crystal	system	theory	remark	ΔE$_{sol}$ (host + bixbyite Y$_{2}$O$_{3}$ → doped host + monoclinic ZrO$_{2}$) [eV per Y]
freestanding (111)-oriented ZrO$_{2}$ thin film 6 cation layers thick, cut from the ferroelectric orthorhombic Pca2_1 phase	polar axis [001], 1×2 slab with 2 OH⁻ added to the positively poled face and 2 H⁺ to the negatively poled face, 2 Zr replaced by Y and 1 O removed per 92 Å² cell, Y in the outermost cation layer of the negatively poled face	PBEsol on r2SCAN+rVV10 geometries	not checked against measurements; includes a lasting rearrangement of the host	-0.565